Compound, Space group, Method, Result, measured
La2AlWN5, "P-1, triclinic", r2SCAN, "theoretical smallest direct band-gap energy Eg,dir 1.99 eV", -
Tl6SeS2, P31m, HSE06+D3, "theoretical smallest direct band-gap energy Eg,dir 1.52 eV; theoretical band gap including spin-orbit coupling 1.13 eV; mass per unit volume 8.97 g/cm³; energy above the lowest-energy combination of other phases -3 meV per atom", -
Ag2BiGeO5, "P21/c, monoclinic", r2SCAN+rVV10, "theoretical smallest direct band-gap energy Eg,dir 0.61 eV", -
H2Si3CO5, Fmm2, HSE06, "theoretical smallest direct band-gap energy Eg,dir 7.08 eV", -
MgIn2SiN4, Pmn21, r2SCAN, "theoretical smallest direct band-gap energy Eg,dir 2.06 eV", -
YMg3AsP2, "P-3m1, trigonal", r2SCAN+rVV10, "theoretical smallest direct band-gap energy Eg,dir 1.78 eV", -
MnTiO4, I41md, r2SCAN+U, "theoretical smallest direct band-gap energy Eg,dir 1.37 eV", -
Y2SbO5, "P-1, triclinic", r2SCAN+rVV10, "theoretical smallest direct band-gap energy Eg,dir 2.38 eV", -
dolomite-type SrMg(CO3)2, -, HSE06, "theoretical smallest direct band-gap energy Eg,dir 7.27 eV", -
Ba6Bi2O11, "P1, triclinic", HSE06, "theoretical smallest direct band-gap energy Eg,dir 3.31 eV", -
Sr2CuNiCoFeN4, P21/m, r2SCAN, "theoretical smallest direct band-gap energy Eg,dir 0.33 eV", -
bismuth(III) oxide, "Ama2, orthorhombic", r2SCAN, "theoretical smallest direct band-gap energy Eg,dir 3.53 eV", "Bi2O3 (β, tetragonal, P-421c): band gap = 2.58 eV"